{"compound": "MgZr2O2N2", "space_group": "F-43m, #216", "method": "DFT (r2SCAN)", "magnetic moment per atom [μB per atom]": 0.00}
{"compound": "BaSr3Pt5", "space_group": "Cmc2_1, #36", "method": "DFT (r2SCAN)", "magnetic moment per atom [μB per atom]": 0.00}
{"compound": "Mo2SiO5", "space_group": "R32, #155", "method": "hybrid DFT (HSE06)", "magnetic moment per atom [μB per atom]": 0.00}
{"compound": "NbVP2S6", "space_group": "C2, #5", "method": "DFT (r2SCAN)", "magnetic moment per atom [μB per atom]": 0.00}
{"compound": "Mn4Cu2AlGe", "space_group": "I4mm, #107", "method": "DFT (r2SCAN)", "magnetic moment per atom [μB per atom]": 0.00}
{"compound": "FeRhAl2", "space_group": "P-3m1, #164", "method": "DFT (r2SCAN)", "remark": "the magnetic order is undecided", "magnetic moment per atom [μB per atom]": 0.65}
{"compound": "Mn7Ir5", "space_group": "Pmmm", "method": "DFT (r2SCAN)", "magnetic moment per atom [μB per atom]": 0.31}
{"compound": "ScAlCO", "space_group": "R-3m, #166", "method": "r2SCAN+rVV10", "magnetic moment per atom [μB per atom]": 0.00}
{"compound": "MgTaSbO6", "space_group": "Pna2_1, #33", "method": "r2SCAN+rVV10", "magnetic moment per atom [μB per atom]": 0.00}
{"compound": "NbCuAu3As3", "space_group": "P3, #143", "method": "r2SCAN+rVV10", "magnetic moment per atom [μB per atom]": 0.00}
{"compound": "Ca4TiO5", "space_group": "Cmcm, #63", "method": "r2SCAN+U", "magnetic moment per atom [μB per atom]": 0.00}
{"compound": "Ni2FeNbO6", "space_group": "R3, #146", "method": "PBE0", "magnetic moment per atom [μB per atom]": 0.50}
{"compound": "GaMo3O6", "space_group": "P-1, #2", "method": "DFT (r2SCAN)", "magnetic moment per atom [μB per atom]": 0.00}
{"compound": "FeGaB", "space_group": "Cmmm, #65", "method": "DFT (r2SCAN)", "magnetic moment per atom [μB per atom]": 0.00}
{"compound": "Ga4As3P", "space_group": "I-42m", "method": "DFT (r2SCAN)", "magnetic moment per atom [μB per atom]": 0.00}
{"compound": "Cs3Au3Bi2", "space_group": "R-3m, #166", "method": "DFT (r2SCAN)", "magnetic moment per atom [μB per atom]": 0.00}